[transition-state theory on optB88-vdW//r2SCAN+rVV10] bare Cu(111) slab, bis(ethylcyclopentadienyl)ruthenium adsorbed on a full inhibitor layer of imidazole (bound by imidazole → C3H3N2* + ½ H2; 6.1 per nm²), less one molecule per cell,, 1.48 nm² surface unit cell, gas-phase pressure of 10 Pa (remark: not checked against measurements; with estimated vibrations): common logarithm of the fraction of sites occupied by the intact molecule at equilibrium at 250 °C, disregarding reactions = -6.8
[transition-state theory on r2SCAN+rVV10] bare W(110) slab, bis(ethylbenzene)molybdenum adsorbed on a full inhibitor layer of butanethiol (bound by BuSH → C4H9S* + ½ H2; 6.1 per nm²), less one molecule per cell,, 1.48 nm² surface unit cell, gas-phase pressure of 10 Pa (remark: not checked against measurements; a structure isn't fully relaxed; the reference layer relaxed to a lower form; with estimated vibrations): common logarithm of the fraction of sites occupied by the intact molecule at equilibrium at 250 °C, disregarding reactions = -9.5
[transition-state theory on rev-vdW-DF2//r2SCAN+rVV10] methyl-functionalized amorphous SiO2 (model of SiOCH) with 2.8 Si-CH3/nm² and 1.4 OH/nm², bis(1-dimethylamino-2-propoxo)nickel adsorbed, 1.45 nm² surface unit cell, gas-phase pressure of 10 Pa (remark: not checked against measurements; one patch of a glass that a learned potential made; the slab may have a lower form): common logarithm of the fraction of sites occupied by the intact molecule at equilibrium at 250 °C, disregarding reactions = -3.9
[transition-state theory on rev-vdW-DF2//r2SCAN+rVV10] hydroxylated m-HfO2(-111) (2.3 terminal OH/nm², 2.3 bridging OH/nm²), tetrakis(dimethylamido)hafnium adsorbed on a full inhibitor layer of aniline (bound by aniline + OH* → C6H6N* + H2O; 4.6 per nm²), less one molecule per cell,, 1.31 nm² surface unit cell, gas-phase pressure of 10 Pa (remark: not checked against measurements; with estimated vibrations): common logarithm of the fraction of sites occupied by the intact molecule at equilibrium at 250 °C, disregarding reactions = -10.2
[transition-state theory on r2SCAN+rVV10] bare Ru(0001) slab, TiBr4 adsorbed on a full inhibitor layer of (dimethylamino)trimethylsilane (bound by SiMe3(NMe2) → SiC5H14N* + ½ H2; 1.9 per nm²), less one molecule per cell,, 1.57 nm² surface unit cell, gas-phase pressure of 10 Pa (remark: not checked against measurements; with estimated vibrations): common logarithm of the fraction of sites occupied by the intact molecule at equilibrium at 400 °C, disregarding reactions = 0.0
[transition-state theory on r2SCAN+rVV10] clean TiN (100) facet, ZrCl4 adsorbed on a full inhibitor layer of aniline (bound by aniline → C6H6N* + ½ H2; 4.5 per nm²), less one molecule per cell,, 1.78 nm² surface unit cell, gas-phase pressure of 10 Pa (remark: not checked against measurements; its electronic state is in doubt; with estimated vibrations): common logarithm of the fraction of sites occupied by the intact molecule at equilibrium at 250 °C, disregarding reactions = -0.2
[transition-state theory on r2SCAN+rVV10] a-Al2O3 with a surface OH coverage of 7.2 per nm², (cyclopentadienyl)indium adsorbed on a full inhibitor layer of (dimethylamino)trimethylsilane (bound by SiMe3(NMe2) + H* → SiC3H9* + C2H7N; 2.7 per nm²), less one molecule per cell,, 1.11 nm² surface unit cell, gas-phase pressure of 10 Pa (remark: not checked against measurements; one patch of a glass that a learned potential made; the slab has a lower form; with estimated vibrations): common logarithm of the fraction of sites occupied by the intact molecule at equilibrium at 250 °C, disregarding reactions = -4.6
[transition-state theory on r2SCAN+rVV10] bare Mo(110) slab, MoF6 adsorbed on a full inhibitor layer of (dimethylamino)trimethylsilane (bound by SiMe3(NMe2) → SiC5H14N* + ½ H2; 2.0 per nm²), 1.54 nm² surface unit cell, gas-phase pressure of 10 Pa (remark: not checked against measurements; with estimated vibrations): common logarithm of the fraction of sites occupied by the intact molecule at equilibrium at 400 °C, disregarding reactions = 0.0
[transition-state theory on r2SCAN+rVV10] Si(100)-(2×1) with one Si–NH2 and one Si–H per dimer and all Si–NH2 sites along the same edge of the row, MoO2Cl2 adsorbed on a full inhibitor layer of butanethiol (bound by BuSH + NH2* → C4H9S* + NH3; 3.4 per nm²), less one molecule per cell,, 1.18 nm² surface unit cell, gas-phase pressure of 10 Pa (remark: not checked against measurements; with estimated vibrations): common logarithm of the fraction of sites occupied by the intact molecule at equilibrium at 400 °C, disregarding reactions = -3.6
[transition-state theory on r2SCAN+rVV10] amorphous WO3 with 4.1 OH per nm² (a model of tungsten's native oxide), carrying the product of O-H* + Ru(dmpd)2 → O-Ru(dmpd)* + Hdmpd, H2 adsorbed, 1.46 nm² surface unit cell, gas-phase pressure of 10 Pa (remark: not checked against measurements; one patch of a glass that a learned potential made; the precursor's own reaction is doubtful): common logarithm of the fraction of sites occupied by the intact molecule at equilibrium at 250 °C, disregarding reactions = -6.1
[transition-state theory on HSE06-D3(BJ)//r2SCAN+rVV10] (0001) surface of β-Si3N4 bearing 6.0 chlorine atoms and 6.0 NH groups per square nanometer, tetrakis(dimethylamido)hafnium adsorbed, 1.50 nm² surface unit cell, gas-phase pressure of 10 Pa (remark: not checked against measurements): common logarithm of the fraction of sites occupied by the intact molecule at equilibrium at 250 °C, disregarding reactions = -9.5
[transition-state theory on rev-vdW-DF2//r2SCAN+rVV10] uncovered cubic TaN(100) in a distorted form, MoOCl4 adsorbed, 1.54 nm² surface unit cell, gas-phase pressure of 10 Pa (remark: not checked against measurements; a bond of the adsorbed molecule is much longer than in the gas; a structure isn't fully relaxed; its electronic state is in doubt; the ideal slab's distortion is peculiar to this cell): common logarithm of the fraction of sites occupied by the intact molecule at equilibrium at 250 °C, disregarding reactions = 0.0
[transition-state theory on rev-vdW-DF2//r2SCAN+rVV10] bare Rh(111), bis(ethylcyclopentadienyl)ruthenium adsorbed on a full inhibitor layer of (dimethylamino)trimethylsilane (bound by SiMe3(NMe2) → SiC5H14N* + ½ H2; 2.0 per nm²), less one molecule per cell,, 0.99 nm² cell, gas at 10 Pa (remark: not checked against measurements; crowded by its periodic images; its electronic state is in doubt; r2SCAN+rVV10's magnetism here may be an artefact; with estimated vibrations): common logarithm of the fraction of sites occupied by the intact molecule at equilibrium at 250 °C, disregarding reactions = -6.0
[transition-state theory on HSE06-D3(BJ)//r2SCAN+rVV10] amorphous MoO3 with 4.1 OH/nm² (model of the native oxide on Mo), H2 adsorbed on a full inhibitor layer of aniline (bound by aniline + OH* → C6H6N* + H2O; 2.7 per nm²), 1.46 nm² surface unit cell, gas-phase pressure of 10 Pa (remark: r2SCAN+rVV10 missed its lab check on layers' densities and losses; one patch of a glass that a learned potential made): common logarithm of the fraction of sites occupied by the intact molecule at equilibrium at 250 °C, disregarding reactions = -7.0
[transition-state theory on rev-vdW-DF2//r2SCAN+rVV10] Si0.5Ge0.5(100) surface with each dimer's Si bearing OH and its Ge bearing H, on alternate sides of the dimer row, bis(ethylcyclopentadienyl)ruthenium adsorbed on a full inhibitor layer of (dimethylamino)trimethylsilane (bound by SiMe3(NMe2) + H* → SiC3H9* + C2H7N; 3.3 per nm²), 1.22 nm² surface unit cell, gas-phase pressure of 10 Pa (remark: not checked against measurements; one random arrangement of the alloy; with estimated vibrations): common logarithm of the fraction of sites occupied by the intact molecule at equilibrium at 250 °C, disregarding reactions = -10.5